Within r²SCAN, Ti5NbIr2 [#115] is found to have a plasma frequency ωp of 2.85 eV, a Fermi velocity vF (rms) of 2.34 ×10⁵ m/s, a product of resistivity and mean free path of 15.7 ×10⁻¹⁶ Ω m², a smallest intraband plasma frequency of 2.48 eV, a maximum Drude plasma frequency of 3.02 eV and a best-axis ρλ of 14.4 ×10⁻¹⁶ Ω m².
Within r²SCAN, Sm5Nb2O12 [#12] is found to have an atomic volume of 14 A^3/atom.
Within r²SCAN, Ca2BiF2 [#139] is found to have an ε1 at 633 nm of -1.3 and an imaginary part of the dielectric constant at a wavelength of 633 nm of 0.33.
Within r²SCAN, CaIrZn [#74] is found to have an average Bader volume of Ca of 12.8 Å^3, an average Bader volume of Ir of 25.1 Å^3 and an average Bader volume of Zn of 15.6 Å^3.
Within r²SCAN, SmZn3 [#62] is found to have a shear modulus μ of 38.8 GPa, a Young's modulus of elasticity of 99.4 GPa, a Poisson's ratio ν of 0.28, a calculated density of 7.69 g/cm³, a bulk modulus (K) of 75.0 GPa and a Ranganathan–Ostoja-Starzewski anisotropy index of 0.44.
Within r2SCAN+SOC, Cs4PbU3S12 [#229] is found to have a ΔSO of 0.045 eV, a VB spin splitting of 0.00 meV, a linear spin-splitting coefficient for holes of 0.00 eV Å, a spin-orbit-induced spin splitting in the conduction band of 0.00 meV and a conduction band spin splitting parameter αc of 0.00 eV Å.
Within r²SCAN, Ti3Mn2Ir [#123] is found to have a 3d-projected electron count per Ti site in the occupied bands of 2.9, a centroid of the occupied Ti 3d PDOS (EF = 0) of -2.10 eV, a 3d-projected electron count per Mn site in the occupied bands of 6.0, a centroid of the occupied Mn 3d PDOS (EF = 0) of -1.61 eV, a 5d-projected electron count per Ir site in the occupied bands of 8.0 and a centroid of the occupied Ir 5d PDOS (EF = 0) of -3.75 eV.
Within r²SCAN, ZrPtZn [#63] (remark: metallic, and in good metals electrons carry most of the heat) is found to have an electronic contribution to the thermal conductivity at 300 K (Wiedemann–Franz law) of 19 W/m-K, a Pugh ratio (K/G) of 3.14, a compressional wave velocity of 4.54 km s⁻¹, a transverse speed of sound of 2.15 km s⁻¹, a vm of 2.42 km s⁻¹, a ΘD of 278 K and a lower limit of lattice thermal conductivity of 0.73 W/m-K.
Within r2SCAN+rVV10, K2Po5 [#12] is found to have an ε2^inter(0.5 eV) of 28, an ε2^inter(0.75 eV) of 23, an ε2^inter(1 eV) of 16, an ε2^inter(1.25 eV) of 11, an ε2^inter(1.5 eV) of 9.9 and an ε2^inter(2 eV) of 16.
SrYPt2Ga2 [#164] was studied in r²SCAN, where its average Bader volume of Sr equals 19.6 Å^3, its average Bader volume of Y equals 14.3 Å^3, its average Bader volume of Pt equals 30.0 Å^3 and its average Bader volume of Ga equals 19.0 Å^3.
Within r²SCAN, CoNi3Ir2 [#70] is found to have a minimum Ni–Ir interatomic distance of 2.53 Å and a minimum Co–Ir interatomic distance of 2.56 Å.
Within r2SCAN+rVV10, AgBIF4 [C2/m] is found to have an average Bader charge of Ag of 0.79 e, an average Bader charge of B of 2.52 e, an average Bader charge of I of 0.11 e and an average Bader charge of F of -0.86 e.
Within r2SCAN+rVV10, Na2CeBr6 [#163] is found to have a heat of formation of -1.8 eV atom⁻¹.
C9H6N6 [#2] was studied in r2SCAN+rVV10, where its minimum C–H interatomic distance equals 1.08 Å and its minimum C–N interatomic distance equals 1.30 Å.
RuRhPdPt [#99] was studied in r²SCAN, where its electronic density of states N(EF) with SO coupling equals 0.91 per eV per atom.
LiYI3 [#11] was studied in r2SCAN+rVV10 shifted to the HSE06 gap, where its index of refraction for b-polarized light (589 nm) equals 1.85, its n(589 nm) at 34° from the a axis equals 1.96 and its refractive index n for 589 nm light polarised at 31° to the c axis equals 2.20.